GGA-PBE run on Hf4Ni4Si3Ge (P-43m), neutral Ni-on-Hf antisite (site 1 of 2), 24-atom cell, from the pure elements finished: energy of formation = 4.0 eV
DFT-LDA run on monoclinic GeSi₅N₈ (#6), neutral nitrogen monovacancy (V_N) (site 8 of 8), 28-atom simulation cell, with respect to the elemental phases (remark: doubtful: it includes the strain energy of another functional's geometry) finished: energy of formation = 6.4 eV